| crystal | space group | case | functional | computed band gap Eg [eV] |
|---|---|---|---|---|
| VPd | Pnma | (110) surface, 7.9 Å film | HISS | 0.0 |